Simulation summary

* bare bixbyite Y2O3(111) slab, etch step HBr(g) → Br (on 3 Y) + H (on 1 O) (HBr splitting its H-Br bond, starting over Y and O), 1.94 nm² cell: r2SCAN+rVV10 ZPE correction to the reaction energy (separated reactants → product) 0.14 eV
* isolated neutral Pd–Cd atom pair, lowest electronic state found, head-on collision, by centre-of-mass energy: scalar-relativistic Hartree-Fock (remark: not checked against measurements) minimum internuclear distance at a collision energy of 1 eV 2.189 Å, minimum internuclear distance at a collision energy of 3 eV 2.001 Å, minimum internuclear distance at a collision energy of 10 eV 1.755 Å, minimum internuclear distance at a collision energy of 30 eV 1.509 Å, minimum internuclear distance at a collision energy of 100 eV 1.215 Å, minimum internuclear distance at a collision energy of 300 eV 0.952 Å
* the gas-phase dissociative electron attachment e⁻ + GeH2(iPr) → GeH2 + iPr⁻: B2GP-PLYP-D3(BJ)//ωB97X-D3(BJ) (remark: not checked against measurements) thermodynamic threshold (T = 0 K) 2.26 eV
* TaBr on Al-terminated Al3Ta(110): rev-vdW-DF2 (remark: this method missed its lab check) formation energy (reference species: Ta(s), HBr(g), H2(g)) -0.24 eV
* tetragonal Ba3Hf2O7 in I4/mmm: r2SCAN+rVV10 with PBEsol's Born charges and ε∞ low-frequency dielectric constant (at 0 K) 28
* an antiparallel bilayer of Bi2Se3 on InSe in AbbA CbAcB stacking, sites lettered from the bottom, anions in capitals, strained to a common lattice: HSE06-D3(BJ) on r2SCAN+rVV10 geometries (remark: not checked against measurements; sensitive to the layer spacing, which this method didn't relax) energy relative to AbbA BaCbA stacking -24.50 meV per unit cell
* amorphous In-Ga-Zn-O (In:Ga:Zn = 1:3:2), Ga atom (bonded to 4 O; 2.93 Å from the defect) at an O vacancy holding one H (charge -1; as H on metal; the missing O was bonded to 2 In and 1 Ga; nearest metals Ga at 1.8 Å, In at 1.8 Å, In at 2.0 Å, Ga at 3.2 Å and Ga at 3.2 Å): r²SCAN (remark: such values missed their lab check; a learned potential made the glass; it may ionize in a larger cell; metals trap two of the electrons, and in HSE06 such forms are almost never as stable as charge +1) ⁷¹Ga quadrupole coupling C_Q (eQV_zz/h) 14.3 MHz, quadrupole asymmetry parameter η 0.82
* wurtzite gallium(III) nitride in P6_3mc, nitrogen-site silicon (Si_N), charge 0, spin 1/2, about C1 symmetry, nucleus: Ga with 3 N at 1.91 to 1.93 Å and 1 Si at 2.31 Å, 2.31 Å from the atom with the most spin: HSE06 e²qQ/h for ⁶⁹Ga 32.0 MHz, η 0.18, spin-up minus spin-down electron count in the atom's Voronoi cell 0.162 electrons, PAW-sphere s spin population of the atom 0.014 electrons, p-orbital spin population in the atom's PAW sphere 0.097 electrons, d-projected spin magnetization within the atom's PAW sphere 0.022 electrons
* r-TiO2 (rutile phase), (100) film strained 25% of the way to the lattice of MoO2, space group Pnnm, the ideal rutile cell's axes: r2SCAN+rVV10 (remark: this method missed its lab check; r2SCAN+rVV10 missed a lab check of how strain shifts anatase's soft mode; undoped rutile TiO2 comes out much too soft) soft-mode frequency along the a axis 123 1/cm, soft TO mode frequency for E ∥ b 110 1/cm, soft-mode frequency along the c axis 132 1/cm, fraction of the a-axis ionic permittivity due to the soft mode 0.98, ratio of the soft-mode dielectric strength to the ionic permittivity along b 0.99, fraction of the c-axis ionic permittivity due to the soft mode 1
* Zn at the metal/ceramic-type coincidence boundary joining Cu(111) to the Si-terminated (111) face of 3C-SiC, substituting on the most open Cu site, one solute atom per 0.72 nm², matched at 13:9 surface cells, rotated by 13.9°, SiC strained by -1.4% and -1.4%: r²SCAN (remark: not checked against measurements; an idealized interface, with no sites tried inside the SiC) segregation energy from substitutional solution in bulk copper (negative when the solute is bound) 0.06 eV
* bond-breaking step that turns adsorbed CH3CNCH2 into adsorbed CH2CNCH2 plus hydrogen adatom on Al/Rh-terminated RhAl(110): rev-vdW-DF2 (remark: this method missed its lab check) forward barrier E_a,fwd, referenced to the adsorbed reactant 0.59 eV
* a-HfO2 with OH coverage of 6.7 nm⁻², C atom (bonded to 3 H and C) of intact adsorbed HexSH, coverage 0.84 per nm²: r2SCAN ΔSCF on r2SCAN+rVV10 geometries (remark: its lab check passed, but had no case like this; one small patch, and a learned potential made the glass) C 1s core-electron binding energy (CEBE) from the adsorbate-free substrate's vacuum level on a scale anchored to one measured line 289.10 eV
* CaNiGe in P4/nmm, r2SCAN structure: r2SCAN + SOC + Boltzmann transport with a constant mean free path (remark: not checked against measurements) orbital contribution to the transverse MR ratio (3-axis avg., B·λ = 100 T·nm) 1.2 %, orbital contribution to the transverse MR ratio (3-axis avg., B·λ = 1000 T·nm) 35 %, longitudinal orbital MR ratio [ρ(B) − ρ(0)]/ρ(0) at Bℓ = 100 T nm, three-axis mean 0.53 %, longitudinal orbital MR ratio [ρ(B) − ρ(0)]/ρ(0) at Bℓ = 1000 T nm, three-axis mean 13 %
* reaction TaF5(g) + 13/4 SiH3CH3(g) → TaSi2(s) + 5/4 SiF4(g) + 13/4 H2(g) + 13/4 CH4(g): rev-vdW-DF2 (remark: this method missed its lab check, putting depositions too far uphill) ΔE_rxn (electronic) -3.70 eV, ΔG_rxn (200 °C, each gas at 1 bar) -5.05 eV, ΔG_rxn (300 °C, each gas at 1 bar) -5.34 eV, ΔG_rxn (400 °C, each gas at 1 bar) -5.63 eV
* asymmetric (1 0 1)/(4 3 -5) interface between Os2Al3-type Ru2Al3 grains misoriented by 44°: r²SCAN (remark: not checked against measurements) E_GB 1.71 J m⁻²
* C in Fd-3m, Y on C's site, charge -1: PBEsol (partly with r2SCAN force constants) + T-matrix (remark: not checked against measurements; from a small supercell, whose images affect the defect strongly) frequency of resonant phonon scattering 3.5 THz
* the gas-phase reaction Zr(MeCp)2Me(OMe) + HF → Zr(MeCp)2F(OMe) + CH4: transition-state theory on ωB97M-V//PBE0-D3(BJ) (remark: not checked against measurements; the reactants first form a complex; the barrier from the reactants' complex may be much higher) lg(k′/s⁻¹) at 200 °C and 100 Pa coreactant partial pressure, pseudo-first-order 2.1, lg(k′/s⁻¹) at 300 °C and 100 Pa coreactant partial pressure, pseudo-first-order 2.2, lg(k′/s⁻¹) at 400 °C and 100 Pa coreactant partial pressure, pseudo-first-order 2.2
* rutile stannic oxide: r²SCAN Sn–O distance to the 6 nearest O neighbors 2.07 Å, force constant k of the Sn–O stretch (6 nearest O atoms) 7.8 eV/Å²
* tetragonal IrO2 (iridium dioxide) in P4_2/mnm, iridium-site ruthenium (Ru_Ir): r²SCAN (remark: not checked against measurements) solution energy of Ru relative to bulk Ru and bulk Ir -0.83 eV
* SiH2Cl2 adsorbed on Co(0001), with a full layer of H in fcc hollows, coverage 1.19 per nm², intact: rev-vdW-DF2 (remark: not checked against measurements) adsorption energy, negative when adsorption is favourable -0.32 eV
* monoclinic InGaZnO4 (IGZO) in P2/m, gallium-site antimony (Sb_Ga), Ga and Zn ordered in rows, charge +2: r²SCAN (remark: such values missed their lab check) initial-state O 1s core-level binding energy shift relative to pristine bulk for an atom 1.9 Å from the defect center (3rd highest value among 3 inequivalent site types at that distance) 1.48 eV, initial-state O 1s core-level shift (ΔBE) from pristine bulk for one atom in the shell 1.9 Å from the defect center, ranked 2nd of the shell's 3 site classes by decreasing value 1.58 eV, initial-state O 1s core-level binding energy shift relative to pristine bulk, averaged over 2 atoms at 1.9 Å from the defect center (highest value among 3 inequivalent site types at that distance) 1.71 eV, initial-state O 1s core-level shift ΔE_B with respect to the perfect crystal for the atom at 2.1 Å from the defect centre 1.91 eV
* β-silicon nitride, silicon-site hafnium next to silicon-site magnesium (Hf_Si–Mg_Si), charge -2, C1 but nearly Cs symmetry, local vibrational mode: the 3rd highest of 4, mostly of atoms other than the defect's Mg: HSE06 at r2SCAN's lattice (remark: may lie within the host's longitudinal optical band) harmonic frequency 1187 1/cm
* H adsorbed on the Co/Si-terminated CoSi(100) surface with 12.8 preadsorbed Si atoms per nm², 1.17 nm² cell: rev-vdW-DF2 (remark: the surface itself rearranges) smallest bond length between H of the adsorbate and Si of the surface 1.51 Å
* monoclinic zirconium oxide in P2_1/c, missing oxygen atom next to an interstitial hydrogen atom (v_O–H_i), charge -2, spin 1/2, on the O site with 4 Zr at a mean 2.21 Å, about C1 symmetry, nucleus: H with 2 Zr at 1.98 to 2.07 Å and 1 O at 2.27 Å, part of the defect, 3.49 Å from the atom with the most spin: HSE06 ¹H principal hyperfine coupling constant (smallest in magnitude) 1.57 MHz, intermediate-magnitude principal value of the ¹H hyperfine tensor 2.63 MHz, ¹H A-tensor principal component of greatest magnitude 7.47 MHz
* gaseous Mo(EtCp)(CO), name: carbonyl(ethylcyclopentadienyl)molybdenum: binary-encounter-Bethe (BEB) theory on Hartree-Fock orbitals with an ωB97M-V threshold (remark: not checked against measurements; Hartree-Fock's electronic state may differ from DFT's) total ionization cross section at an incident electron energy of 8 eV 0.491 Å², total ionization cross section at an incident electron energy of 10 eV 1.41 Å², total ionization cross section at an incident electron energy of 12 eV 2.86 Å², total ionization cross section at an incident electron energy of 15 eV 5.09 Å², total ionization cross section at an incident electron energy of 20 eV 9.93 Å², total ionization cross section at an incident electron energy of 30 eV 17.2 Å²
* H-covered 4H-SiC(000-1) with bilayer steps, apart from the reacting sites, reaction GeH4(g) → GeH3* + H* (dissociative adsorption) at two neighbouring atoms of a step's edge (bare Si and bare Si), 2.62 nm² cell: r2SCAN+rVV10 (remark: a structure isn't fully relaxed; its electronic state is in doubt) ZPE contribution to the surface reaction barrier E_a, referenced to the adsorbed reactant -0.04 eV, zero-point correction to E_TS, with the separated reactants as the zero of energy -0.01 eV, zero-point energy correction to the adsorption energy before reaction 0.03 eV, zero-point energy correction to the reaction energy from the separated reactants to the product 0.09 eV
* a free-standing (011) film of 12 cation layers cut from polar orthorhombic (Pca21) Hf0.5Zr0.5O2, polar axis c, Hf and Zr in alternate planes, with 3 H2O taken up on each face and 1 × (H⁺ taken off on the positive face and H⁺ added on the negative face) per 37 Å² cell: r2SCAN+rVV10 (remark: not checked against measurements) avg. cation Bader charge, cation layer no. 1 from positive polar face 2.67 e, avg. cation Bader charge, cation layer no. 2 from positive polar face 2.68 e, avg. cation Bader charge, cation layer no. 3 from positive polar face 2.67 e, avg. cation Bader charge, cation layer no. 4 from positive polar face 2.67 e, avg. cation Bader charge, cation layer no. 5 from positive polar face 2.67 e, avg. cation Bader charge, cation layer no. 6 from positive polar face 2.67 e
* surface reaction CH2CH2OH_ads → CH2CHOH_ads + H_ads on single-crystal Ir(111): RPBE//rev-vdW-DF2 forward barrier E_a,fwd, referenced to the adsorbed reactant 0.55 eV
* gaseous SiF4(NCMe), NCMe: acetonitrile: PBE0-D3(BJ) closest Si-F separation between the central atom and its ligands 1.562 Å, longest Si–F distance from central atom to ligand 1.572 Å, distance from the central Si to the ligand N atom 2.955 Å, q_IAO of the central Si 2.15 e, Q_Bader of the central Si 3.35 e
* an isolated pair of neutral H and Re atoms, lowest electronic state found: scalar-relativistic r2SCAN ε_HOMO(R = 0.3 Å) -5.30 eV, ε_HOMO(R = 0.35 Å) -5.30 eV, ε_HOMO(R = 0.4 Å) -5.29 eV, ε_HOMO(R = 0.45 Å) -5.28 eV, ε_HOMO(R = 0.5 Å) -5.26 eV, ε_HOMO(R = 0.6 Å) -5.20 eV
* hydrogenated amorphous silicon carbonitride (SiCN:H) with 39% H (modelled as Si36N22C28H54), one Kr atom: transition-state theory on rev-vdW-DF2 on r2SCAN+rVV10 geometries (remark: not checked against measurements; the glass is a bond-switching model; uncertain by an order of magnitude or more; a real film may be far more permeable) log10 permeability in mol/(m s Pa) at 25 °C (dilute-gas limit, median of 5 cells) -31.5, log10 permeability in mol/(m s Pa) at 200 °C (dilute-gas limit, median of 5 cells) -25.1, log10 permeability in mol/(m s Pa) at 400 °C (dilute-gas limit, median of 5 cells) -21.9
* rhombohedral LiTaO3 (lithium tantalate) in R3c, LiNbO3-type structure, in uniaxial strain normal to (0001), lateral lattice held: r²SCAN (remark: past the first instability in r2SCAN) length of the most stretched Ta–O bond at 12% tensile strain 2.240 Å, length of the most stretched Ta–O bond at 15% tensile strain 2.299 Å, length of the most stretched Ta–O bond at 16.8% tensile strain 2.340 Å, length of the most stretched Ta–O bond at 17.5% tensile strain 2.358 Å, length of the most stretched Ta–O bond at 18% tensile strain 2.370 Å, length of the most stretched Ta–O bond at 18.4% tensile strain 2.388 Å